Simulation summary

At the r²SCAN on r²SCAN+rVV10 geometries level, an unsupported 6-cation-layer HfO₂ (100) slab cleaved from the centrosymmetric orthorhombic Pbcn phase (Miller indices refer to a 4.9 × 5.7 × 5.2 Å cell, 1 O per 30 Å² cell on each surface replaced by 2 F each) (remark: not checked against measurements) shows a surface energy per unit area (mean of both faces, relative to the crystal and free HF and H2O at 0 K) of 0.5 J m-2, a formation energy relative to bulk monoclinic P21/c and gas-phase HF and H₂O at 0 K of 251.6 meV per cation, a parent bulk phase energy with the monoclinic (P21/c) bulk set to zero of 92.7 meV per cation, an E(products) − E(reactants) per O replaced by 2 F when the clean slab reacts with HF and liberates H₂O of -2.970 eV and an unsigned vacuum potential jump ΔV_vac between opposite faces of 0.00 eV. According to HSE06 on r²SCAN+rVV10 geometries, a vacuum-separated Hf₀.₅Zr₀.₅O₂ (110) slab containing 4 cation planes and constructed from the tetragonal structure (space group P42/nmc) (Miller indices refer to a 3.6 × 3.6 × 5.2 Å cell, alternating Hf and Zr planes, clean surfaces, symmetry-constrained) (remark: not checked against measurements; keeps its phase only while its symmetry is held) has a surface energy per unit area (mean of both faces) of 2.0 J m-2, an energy difference E − Em (m: bulk monoclinic P21/c phase) of 953.1 meV per cation and an unsigned vacuum potential jump ΔV_vac between opposite faces of 0.00 eV. According to r²SCAN+rVV10, a vacuum-separated ZrO₂ (100) slab containing 6 cation layers and constructed from the monoclinic structure (space group P21/c) (2 HCl adsorbed on each surface per 28 Å² cell) (remark: not checked against measurements) has a surface energy per unit area (mean of both faces, relative to the crystal and free HCl at 0 K) of -0.2 J m-2, an E_form from bulk monoclinic P21/c and free molecular HCl at 0 K of -68.4 meV per cation and an integral adsorption energy per HCl, starting from the uncovered film (negative for exothermic uptake) of -1.891 eV.